formula	system	theory	remark	result
hydroxylated α-Al2O3(1-102), with 4.1 terminal OH and 4.1 bridging OH per nm²	ordered monolayer of the aminosilane C14H16F17NSi (O-H* + R-SiMe2(NMe2) → O-SiMe2R* + HNMe2, R = 1H,1H,2H,2H-perfluorodecyl), 2.05 molecules per nm², 1 per cell	r2SCAN+rVV10 on rev-vdW-DF2 geometries	not checked against measurements	reaction energy per molecule (from the uncoated surface and the gas, negative if favourable) -1.78 eV
bare rutile SnO2(110)	ordered monolayer of the phosphonic acid C6H6F9O3P (R-PO(OH)2 → RPO3H* + H*, R = 1H,1H,2H,2H-perfluorohexyl, H* on a surface anion), 2.33 molecules per nm², 1 per cell	r2SCAN+rVV10 on rev-vdW-DF2 geometries	not checked against measurements; sensitive to the slab's thickness; protons moved, so the layer isn't quite the equation's product	reaction energy per molecule (from the uncoated surface and the gas, negative if favourable) -4.81 eV
bare rutile GeO2(110)	ordered monolayer of the sulfonic acid C10H5F17O3S (R-SO3H → RSO3* + H*, R = 1H,1H,2H,2H-perfluorodecyl, H* on a surface anion), 2.8 molecules per nm², 1 per cell	BEEF-vdW on rev-vdW-DF2 geometries	not checked against measurements; sensitive to the slab's thickness	reaction energy per molecule (from the uncoated surface and the gas, negative if favourable) -2.67 eV
bare rutile TiO2(110)	ordered monolayer of the thiol C6H5F9S (R-SH → RS* + H*, R = 1H,1H,2H,2H-perfluorohexyl, H* on a surface anion), 2.61 molecules per nm², 1 per cell	optB88-vdW on rev-vdW-DF2 geometries	not checked against measurements; sensitive to the slab's thickness	reaction energy per molecule (from the uncoated surface and the gas, negative if favourable) -1.58 eV
bare Au(111)	ordered monolayer of the alcohol C12H26O (R-OH → RO* + ½ H2, R = dodecyl), 5.49 molecules per nm², 2 per cell	r2SCAN+rVV10 on rev-vdW-DF2 geometries	not checked against measurements; without the herringbone reconstruction	reaction energy per molecule (from the uncoated surface and the gas, negative if favourable) -0.16 eV; work function of the uncoated surface 5.28 eV
bare monoclinic ZrO2(001)	ordered monolayer of the amine C8H19N (R-NH2 → RNH2*, R = octyl), 2.48 molecules per nm², 2 per cell	r2SCAN+rVV10 on rev-vdW-DF2 geometries	not checked against measurements; the surface may rebuild to a lower form; includes a rearrangement of the surface	reaction energy per molecule (from the uncoated surface and the gas, negative if favourable) -2.26 eV
bare tetragonal SrTiO3(001), TiO2-ended	ordered monolayer of the sulfonic acid C4H10O3S (R-SO3H → RSO3* + H*, R = butyl, H* on a surface anion), 2.2 molecules per nm², 2 per cell	BEEF-vdW on rev-vdW-DF2 geometries	not checked against measurements	reaction energy per molecule (from the uncoated surface and the gas, negative if favourable) -2.57 eV
bare Ir(111)	ordered monolayer of the carboxylic acid C8H8O2 (R-COOH → RCOO* + ½ H2, R = benzyl), 5.24 molecules per nm², 2 per cell	r2SCAN+rVV10 on rev-vdW-DF2 geometries	not checked against measurements; a thicker slab probably binds a little more strongly	reaction energy per molecule (from the uncoated surface and the gas, negative if favourable) -1.22 eV
pristine Rh(111)	ordered monolayer of the phosphonic acid C11H23O3P (R-PO(OH)2 → RPO3H* + ½ H2, R = undec-10-enyl), 3.22 molecules per nm², 1 per cell	rev-vdW-DF2	not checked against measurements	reaction energy per molecule (from the uncoated surface and the gas, negative if favourable) -2.28 eV; reaction energy per area (from the uncoated surface and the gas, negative if favourable) -7.3 eV/nm²; work function of the uncoated surface 5.46 eV
clean h-La2O3(0001) surface	ordered monolayer of the sulfonic acid C8H18O3S (R-SO3H → RSO3* + H*, R = octyl, H* on a surface anion), 4.99 molecules per nm², 2 per cell	optB88-vdW on rev-vdW-DF2 geometries	not checked against measurements; includes a rearrangement of the surface	reaction energy per molecule (from the uncoated surface and the gas, negative if favourable) -2.80 eV
bare Ni(111)	ordered monolayer of the amine C18H39N (R-NH2 → RNH2*, R = octadecyl), 5.5 molecules per nm², 2 per cell	BEEF-vdW on rev-vdW-DF2 geometries	not checked against measurements	reaction energy per molecule (from the uncoated surface and the gas, negative if favourable) -1.42 eV; work function of the uncoated surface 5.27 eV
bare WC(0001), ending in W	ordered monolayer of the carboxylic acid C5H10O2 (R-COOH → RCOO* + ½ H2, R = butyl), 4.55 molecules per nm², 1 per cell	optB88-vdW on rev-vdW-DF2 geometries	not checked against measurements; a carboxylate has bent over, and binds through its carbon too	reaction energy per molecule (from the uncoated surface and the gas, negative if favourable) -2.43 eV
uncoated RuAl(110) substrate	ordered monolayer of the alkyne C14H26 (R-C≡CH → RCC* + ½ H2, R = dodecyl), 3.99 molecules per nm², 1 per cell	BEEF-vdW on rev-vdW-DF2 geometries	not checked against measurements; r2SCAN+rVV10's magnetism here may be an artefact	reaction energy per molecule (from the uncoated surface and the gas, negative if favourable) -2.56 eV; work function of the uncoated surface 4.91 eV
bare GaN(10-10)	ordered monolayer of the thiol C12H10S (R-SH → RS* + H*, R = biphenyl-4-yl, H* on a surface anion), 3.04 molecules per nm², 1 per cell	r2SCAN+rVV10 on rev-vdW-DF2 geometries	not checked against measurements	reaction energy per molecule (from the uncoated surface and the gas, negative if favourable) -3.63 eV
uncoated TiN(100) substrate	ordered monolayer of the carboxylic acid C7HF5O2 (R-COOH → RCOO* + ½ H2, R = pentafluorophenyl), 2.8 molecules per nm², 1 per cell	rev-vdW-DF2	not checked against measurements	reaction energy per molecule (from the uncoated surface and the gas, negative if favourable) -2.61 eV; reaction energy per area (from the uncoated surface and the gas, negative if favourable) -7.3 eV/nm²; work function of the uncoated surface 3.19 eV
hydroxylated m-HfO2(-111) with 2.3 μ1-OH and 2.3 bridging OH per nm²	ordered monolayer of the aminosilane C8H21NSi (O-H* + R-SiMe2(NMe2) → O-SiMe2R* + HNMe2, R = butyl), 2.29 molecules per nm², 1 per cell	r2SCAN+rVV10 on rev-vdW-DF2 geometries	not checked against measurements	reaction energy per molecule (from the uncoated surface and the gas, negative if favourable) -1.27 eV
uncoated AlN(10-10) substrate	ordered monolayer of the carboxylic acid C12H22O2 (R-COOH → RCOO* + H*, R = undec-10-enyl, H* on a surface anion), 4.32 molecules per nm², 2 per cell	optB88-vdW on rev-vdW-DF2 geometries	not checked against measurements	reaction energy per molecule (from the uncoated surface and the gas, negative if favourable) -5.21 eV
pristine Ag(111)	ordered monolayer of the sulfonic acid C8H18O3S (R-SO3H → RSO3* + ½ H2, R = octyl), 3.47 molecules per nm², 1 per cell	rev-vdW-DF2	not checked against measurements	reaction energy per molecule (from the uncoated surface and the gas, negative if favourable) -1.33 eV; reaction energy per area (from the uncoated surface and the gas, negative if favourable) -4.6 eV/nm²; work function of the uncoated surface 4.81 eV
pristine Pt(111)	ordered monolayer of the sulfonic acid C10H5F17O3S (R-SO3H → RSO3* + ½ H2, R = 1H,1H,2H,2H-perfluorodecyl), 3 molecules per nm², 1 per cell	optB88-vdW on rev-vdW-DF2 geometries	not checked against measurements	reaction energy per molecule (from the uncoated surface and the gas, negative if favourable) -1.64 eV
pristine Cu(100)	ordered monolayer of the sulfonic acid C6H6O3S (R-SO3H → RSO3* + ½ H2, R = phenyl), 3.94 molecules per nm², 2 per cell	rev-vdW-DF2	not checked against measurements	reaction energy per molecule (from the uncoated surface and the gas, negative if favourable) -1.65 eV; reaction energy per area (from the uncoated surface and the gas, negative if favourable) -6.5 eV/nm²; work function of the uncoated surface 4.82 eV
pristine Ti(0001)	ordered monolayer of the amine C18H39N (R-NH2 → RNH2*, R = octadecyl), 3.85 molecules per nm², 2 per cell	optB88-vdW on rev-vdW-DF2 geometries	not checked against measurements; r2SCAN+rVV10's magnetism here may be an artefact; without spin, though the layer may be magnetic	reaction energy per molecule (from the uncoated surface and the gas, negative if favourable) -3.24 eV
pristine Al(111)	ordered monolayer of the sulfonic acid C6H6O3S (R-SO3H → RSO3* + ½ H2, R = phenyl), 3.63 molecules per nm², 1 per cell	optB88-vdW on rev-vdW-DF2 geometries	not checked against measurements; a thicker slab binds a little more weakly	reaction energy per molecule (from the uncoated surface and the gas, negative if favourable) -2.52 eV
unpassivated (10-10) face of wurtzite ZnO	ordered monolayer of the thiol C11H22S (R-SH → RS* + H*, R = undec-10-enyl, H* on a surface anion), 4.47 molecules per nm², 3 per cell	r2SCAN+rVV10 on rev-vdW-DF2 geometries	not checked against measurements	reaction energy per molecule (from the uncoated surface and the gas, negative if favourable) -2.71 eV
bare Nb(110)	ordered monolayer of the phosphonic acid C8H19O3P (R-PO(OH)2 → RPO3H* + ½ H2, R = octyl), 4.34 molecules per nm², 1 per cell	rev-vdW-DF2	not checked against measurements	reaction energy per molecule (from the uncoated surface and the gas, negative if favourable) -3.67 eV; reaction energy per area (from the uncoated surface and the gas, negative if favourable) -15.9 eV/nm²; work function of the uncoated surface 4.68 eV